| Crystal | Space group | System | Method | Remark | Highest optical phonon frequency at Γ [cm-1] |
|---|---|---|---|---|---|
| MgYScHfO6 | R3 | -1.2% biaxial strain in the (0001) plane | r2SCAN meta-GGA | without LO-TO splitting | 687 |